Calculated properties

free-standing rutile (P42/mnm) GeO₂(110) slab with 4 cation layers, 2×1 in-plane cell, uptake of 2 H₂O per face per 36 Å² by r2SCAN+rVV10 (remark: not checked against measurements) => surface stress along the cell's 5.75 Å edge (positive if tensile) -0.21 N/m, surface stress perpendicular to the cell's 5.75 Å edge (positive if tensile) 1.75 N/m, magnitude of the shear surface stress along the cell's 5.75 Å edge 0.09 N/m